crystal; symmetry; case; method; remark; result
ST12 Ge; -; substitutional selenium (site 1 of 2), 1/48 substitution; GAM; doubtful: it includes the strain energy of another functional's geometry; substitution energy E_sub 0.81 eV
PdZrAs; P31m; -; r²SCAN; -; "cell parameter a 6.731 Å; lattice parameter c 3.964 Å"
Na2NiPbO4; P2/m; neutral Pb-on-Ni antisite, 32-atom cell, from the pure elements; r²SCAN+rVV10; doubtful: it includes the strain energy of another functional's geometry; ΔE_f 1.59 eV
YCaTeSe(11-20) surface; R3m; d_slab = 8.4 Å; HSE06; -; electron work function 2.70 eV
ZrSrSe3(010) surface; Pnma; d_slab = 7.9 Å; LDA; -; ionization potential (IP) 5.58 eV
Sn2Ir2Ca; P4/nmm; -; PBEsol; -; electronic DOS in a window of about ±0.4 eV centered on the Fermi energy 0.470 states/eV per atom
La2Pt3AuAl4; P-4m2; neutral La interstitial, 40-atom cell, from the pure elements; r²SCAN+SOC; doubtful: it includes the strain energy of another functional's geometry; ΔE_f 1.90 eV
Sn2MgCaP4O16; C2/m; -; r²SCAN0; -; median energy of optical transitions 15.18 eV
BiCoLa3; I4/mcm; tin replacing bismuth, 1/6 substitution; PBEsol; -; substitution energy E_sub 0.21 eV
MgPb3S4; R-3m; neutral S vacancy (next to 6 Pb), 32-atom cell, from the pure elements; r²SCAN; -; ΔE_f 2.39 eV
Zr2Cu2Ga3; P21/m; neutral Cu-on-Ga antisite (3-fold site), 28-atom cell, from the pure elements; r²SCAN; -; ΔE_f 1.30 eV
AlNi5Pt6; C2/m; -; HSE12; -; theoretical bandgap energy 0.00 eV
ZrScTe(101) surface; P4/nmm; d_slab = 10.9 Å; r²SCAN; -; E_surf 1.50 J m⁻²
Zn8STe7; R3m; neutral vacancy on the tellurium sublattice (site 5 of 7), 48-site supercell; r²SCAN+D3(BJ)-ATM; doubtful: the cells may differ in a second way, such as a distortion that only some of them made, so their differences needn't come from the stated change; "theoretical largest energy gap near the Fermi level 0.933 eV; theoretical energy separation between the highest filled and lowest empty states 0.933 eV"
ZnCdHg2S3Se; Pm; -; optB86b-vdW; doubtful: it includes the strain energy of another functional's geometry; mixing energy relative to Cd2Hg2S3Se and Zn2Hg2S3Se in the Pm structure 3.597 meV/atom
PdTa2Ti5; Fmm2; neutral vacancy on the titanium sublattice (site 1 of 3), 32-site supercell; PBEsol; -; electronic DOS in a window of about ±0.4 eV centered on the Fermi energy 1.381 states/eV per atom
AuPd2Pt; R-3m; -; HSE06; -; "electronic DOS in a window of about ±0.2 eV centered on the Fermi energy 0.861 states/eV per atom; average Fermi velocity 4.384 10⁵ m/s"
Eu2Se3S; Imm2; -; PET-OMat-S (machine-learned potential); -; bulk elastic modulus 32 GPa
Ga6Sn; P4/nbm; (101) surface, 7.1 Å film; PBEsol; -; "mean nearest-neighbor separation 2.667 Å; film thickness t from the outermost nuclear positions 5.825 Å; separation of the closest pair of atoms 2.604 Å"
Ta2Cu3Tl3S8; P1; arsenic replacing sulfur (site 1 of 4), 1/16 substitution; r²SCAN; -; substitution energy E_sub 2.11 eV
InSb3SeTe5; R3m; neutral Se-on-Sb antisite (site 3 of 3), 40-atom cell; r²SCAN+D3(BJ); doubtful; electronic DOS in a window of about ±0.4 eV centered on the Fermi energy 0.184 states/eV per atom
AlTi2N MAX phase; -; silicon replacing aluminum, doped with 12.5% silicon; optB88-vdW; -; electronic DOS in a window of about ±0.4 eV centered on the Fermi energy 0.442 states/eV per atom
Zn2Sr(10-10) surface; P6_3/mmc; d_slab = 15.0 Å; HSE06; -; electron work function 2.48 eV
PtSnZrS6; Cm; atomically thin sheet, layer number N = 1; MS-B86bl; -; theoretical lowest direct band-gap energy E_dir 1.759 eV